First-principles data

* MgZn2S2Se in Imm2, #44: hybrid DFT (HSE06) formation enthalpy -1.1 eV/atom
* Ba3CaSr4Cd8 in R3m, #160: SOGGA11 (remark: doubtful: it includes the strain energy of another functional's geometry) formation enthalpy -0.2 eV/atom
* Y2PtAg in P4/mmm: DFT (PBEsol) formation enthalpy -0.8 eV/atom
* Cd2HgSe2Te in Imm2, #44: MS2 (remark: doubtful: it includes the strain energy of another functional's geometry) formation enthalpy -0.4 eV/atom
* Al2In2SbTe3 in Imm2, #44: DFT (r2SCAN) formation enthalpy -0.2 eV/atom
* LaY4Bi4Sb in Immm, #71: vdW-DF-C09 (remark: doubtful: it includes the strain energy of another functional's geometry) formation enthalpy -1.0 eV/atom
* PbSi4O9 in P-6c2, #188: DFT (r2SCAN) formation enthalpy -2.8 eV/atom
* TaNbWRu in F-43m: WC (remark: doubtful: it includes the strain energy of another functional's geometry) formation enthalpy -0.2 eV/atom
* Cu2RuPtZn in C2, #5: r²SCAN+SOC (remark: doubtful: it includes the strain energy of another functional's geometry) formation enthalpy 0.0 eV/atom
* Mn3NiSn8 in P422, #89: DFT (r2SCAN) (remark: not the ground state) formation enthalpy 0.0 eV/atom
* Hf4FeSi in P4/mcc, #124: DFT (PBEsol) formation enthalpy -0.4 eV/atom
* SiTe2 in P41212: hybrid DFT (HSE06) formation enthalpy 0.0 eV/atom
* La2C2O in C2/c, #15: DFT (LDA) (remark: doubtful: it includes the strain energy of another functional's geometry) formation enthalpy -1.2 eV/atom
* ScZrSnC in P-6m2, #187: DFT (r2SCAN) formation enthalpy -0.9 eV/atom
* InGa3TeSe2S in Pm: SG4 (remark: doubtful: it includes the strain energy of another functional's geometry) formation enthalpy -0.4 eV/atom
* Sc2TiRu3Si3 in Amm2: DFT (PBEsol) formation enthalpy -0.9 eV/atom
* MnCo8 in I4/mmm, #139: PET-OMat-S (machine-learned potential) formation enthalpy 0.0 eV/atom
* YVO4 (yttrium vanadate) in I41/amd, #141: MS2 formation enthalpy -3.2 eV/atom
* Sr3Sn2GeF18 in Immm: SevenNet-0 (machine-learned potential) formation enthalpy -3.0 eV/atom
* Co2Ni3Cu in P-3m1, #164: MACE-MPA-0 (machine-learned potential) formation enthalpy 0.0 eV/atom
* K2PtCl6-type rubidium hexachlorohafnate: DFT (LDA) (remark: doubtful: it includes the strain energy of another functional's geometry) formation enthalpy -2.2 eV/atom
* K4AgAu3Zr2S8 in C2, #5: DFT (r2SCAN) (remark: doubtful: it includes the strain energy of another functional's geometry) formation enthalpy -1.1 eV/atom
* ScTiRu6B in F-43m: PET-MAD-S 1.6 (machine-learned potential) formation enthalpy -0.3 eV/atom
* Sr2PbSnO in P4/mmm, #123: r²SCAN+rVV10 (remark: doubtful: it includes the strain energy of another functional's geometry) formation enthalpy -1.4 eV/atom